Calculated properties

| Compound | Case | Theory | Remark | Molecular adsorption energy (negative if bound) [eV] |
|---|---|---|---|---|
| aminated (001) facet of monoclinic HfO2 with bridge sites occupied by NH2 at 3.8 groups/nm² and OH at 3.8 groups/nm² | HfCl4 adsorbed on a full inhibitor layer of aniline (bound by aniline + NH2* → C6H6N* + NH3; 3.8 per nm²), 1.06 nm² cell | r²SCAN+rVV10 | not checked against measurements; the slab has a lower form | -0.87 |